Calculated properties

formula & symmetry & system & theory & E$_{strained}$ − E$_{unstrained}$ [meV/atom] & longitudinal stress in uniaxial tension (+) or compression (−) [GPa] \\
\hline
Br$_3$CdCs & P6$_3$/mmc & +1% uniaxial strain along [0001] & PBE+D3(BJ) & 0.309 & 0.297 \\
GaAl2B2As5 & Imm2 & -3% uniaxial strain along [100], other dimensions held & MACE-MPA-0+D3(BJ) (machine-learned potential) & 7.510 & -4.291 \\